Computed values

formula; space group; case; functional; remark; magnetic moment per atom [μ_B/atom]
LiV8Ag3; P4/mmm; -; PBE; -; 0.00
VMnAg5; Cm; shear strain of +3.38% between the [010] and [001] directions; PBEsol; not the ground state; 0.94
ThCr2Si2-type BaCo2As2; -; -; PBEsol; -; 0.14
CoNi2Ru; Cmmm; -; LDA; -; 0.72